{"formula": "the reaction Zn(C2H5)2F* → Zn(C2H5)2* + F* on Ru(0001)", "xc": "harmonic transition-state theory on r2SCAN+rVV10//rev-vdW-DF2", "remark": "the same calculation in rev-vdW-DF2 missed its lab check on barriers; only an estimate, as no saddle converged; a reactant or product has no intact minimum; further bonds break past the saddle", "base-10 logarithm of the forward reaction rate constant in s⁻¹ at 200 °C": 9.6, "base-10 logarithm of the forward reaction rate constant in s⁻¹ at 300 °C": 10.3, "base-10 logarithm of the forward reaction rate constant in s⁻¹ at 400 °C": 10.9}